First-principles data

La2NiO6Ti (R-3) by PET-OMat-S (machine-learned potential) (remark: without LO-TO splitting) -> highest phonon wavenumber at q = 0 (without LO–TO splitting) 701 cm^-1
HS2Sb (R3m) by HSE06+D3(BJ) (remark: without LO-TO splitting) -> highest phonon wavenumber at q = 0 (without LO–TO splitting) 826 cm^-1
Co3CuNb2 (R-3m) by DFT (PBEsol) (remark: without LO-TO splitting) -> highest phonon wavenumber at q = 0 (without LO–TO splitting) 388 cm^-1
Ga2GeSnSr3 (Imm2) by PET-OMat-S (machine-learned potential) (remark: without LO-TO splitting) -> highest phonon wavenumber at q = 0 (without LO–TO splitting) 236 cm^-1
Sr2HfPt4Ga3 (P-4m2) by SevenNet-l3i5 (machine-learned potential) (remark: without LO-TO splitting) -> highest phonon wavenumber at q = 0 (without LO–TO splitting) 187 cm^-1
C13H9NSe (P2_12_12_1), at 1 GPa by r2SCAN+D3(BJ) (remark: without LO-TO splitting) -> highest phonon wavenumber at q = 0 (without LO–TO splitting) 3225 cm^-1
Ag6Al5Ta (Cmmm) by MACE-MPA-0 (machine-learned potential) (remark: without LO-TO splitting) -> highest phonon wavenumber at q = 0 (without LO–TO splitting) 322 cm^-1
SrIrRu (Imma) by SevenNet-0 (machine-learned potential) (remark: without LO-TO splitting) -> highest phonon wavenumber at q = 0 (without LO–TO splitting) 145 cm^-1